Calculated properties

| Formula | Symmetry | System | Method | Remark | Result |
|---|---|---|---|---|---|
| HfS6Sn2 | R-3 | - | QSGW | - | computed electronic band gap 2.02 eV |
| BrCl | Cmcm | +1% biaxial strain in the (100) plane | PBE0 | - | computed lowest direct bandgap 4.001 eV |
| Ba2CaSe3 | P-3m1 | on the lattice of Ba2CaTe3 | HSE06 | - | computed lowest direct bandgap 3.041 eV |
| Cu7Si | Fm-3m | - | rSCAN | - | formation energy -0.03 eV per atom |
| 1T-NbSe2 | P-3m1 | -0.75% uniaxial strain along [1-100] | rVV10 | - | near-Fermi-level density of states (DOS, window half-width ≈ 0.2 eV) 0.637 states/eV per atom; mean Fermi velocity ⟨v_F⟩ 4.357 10⁵ m/s; strain energy 0.384 meV atom⁻¹; longitudinal stress in uniaxial tension (+) or compression (−) -0.784 GPa |
| Rb6OTe2 | Fm-3m | - | r²SCAN+D3(BJ)-ATM | - | conduction-band effective mass 0.32 m0 |
| ordered Sn0.5Ge3.5C | I-4m2 | - | LDA | - | lowest optical phonon frequency at Γ (imaginary shown as negative) 42.12 cm⁻¹ |
| InLuO6Zn3 | R3m | - | r2SCAN | - | ε_s 15.0 |
| LuO4Sb | P2/c | on the lattice of LuBiO4 | PBEsol | - | lowest optical phonon frequency at Γ (imaginary shown as negative) 38.05 cm⁻¹ |
| ordered AgGaTe0.5Se1.5 | C2 | - | HSE06 | - | computed lowest direct bandgap 1.315 eV |
| Mg2HgZn2S5 | I-4m2 | at 1.5 GPa | r2SCAN | - | cell parameter a 3.917 Å; unit cell dimension c 28.06 Å; density ρ 4.168 g/cm³; mean nearest-neighbour (NN) spacing 2.382 Å |
| ordered Ge0.8Sn0.2Te | Immm | - | PET-OMAD-S (machine-learned potential) | without LO-TO splitting | maximum zone-center phonon frequency (no LO-TO splitting) 143 cm⁻¹ |
| LaLuSi2O7 | C2 | - | PBEsol | - | polycrystalline shear modulus in the Voigt-Reuss-Hill approximation 49.88 GPa; E_Hill 132.8 GPa; isotropic Poisson ratio (VRH) 0.332; polycrystalline longitudinal sound velocity 6.027 km/s; transverse acoustic velocity v_T in polycrystalline form 3.025 km/s |
| Sr2Ni2Ru2Si3Ge | C2 | - | r2SCAN | - | cell parameter a 5.707 Å; b-axis lattice constant 10.88 Å; unit cell dimension c 5.709 Å; density ρ 6.104 g/cm³; mean nearest-neighbour (NN) spacing 2.509 Å; ∠(a, c) of the conventional cell 90.16 ° |
| SrMgAg2In2 | P-3m1 | +3% shear strain between [1-100] and [0001] | r2SCAN | without LO-TO splitting | maximum zone-center phonon frequency (no LO-TO splitting) 190 cm⁻¹ |
| ordered Mg0.75Zn0.25Se | Amm2 | - | HSE06 | - | formation energy -1.27 eV per atom |
| BrCs2F5KMo | I4mm | - | HSEsol | doubtful: the cell and its end members may not have kept one structure | excess enthalpy over a mechanical mixture of Fm-3m Cs2KMoBr6 and Fm-3m Cs2KMoF6 38.97 meV atom⁻¹ |
| K2TiNbO6 | Fm-3m | - | PET-OMAD-S (machine-learned potential) | - | polycrystalline shear modulus in the Voigt-Reuss-Hill approximation 96.11 GPa; E_Hill 241.3 GPa; elastic stiffness coefficient c11 344.0 GPa; elastic stiffness coefficient c12 74.73 GPa; elastic stiffness coefficient c44 76.50 GPa; isotropic Poisson ratio (VRH) 0.256 |
| HgTlBiSnBr4 | Cm | - | r2SCAN | doubtful | directionally averaged hole effective mass (harmonic mean) 0.389 m0 |
| chalcopyrite Ga0.5Al0.5N | - | +2.4% biaxial strain in the (100) plane | r2SCAN | - | strain energy 10.37 meV atom⁻¹; average in-plane stress (tensile positive) 6.277 GPa |
| Zr2GaC | P63/mmc | - | SevenNet-0 (machine-learned potential) | - | bulk modulus 120 GPa |
| CdN2Si | I-4m2 | - | PET-OMat-S (machine-learned potential) | - | formation energy 0.45 eV per atom |
| Ni2GeSi | Pmn21 | - | HSE06 | - | near-Fermi-level density of states (DOS, window half-width ≈ 0.4 eV) 0.204 states/eV per atom |
| C2NO3Y6 | C2/m | - | AM05 | - | computed electronic band gap 0.00 eV |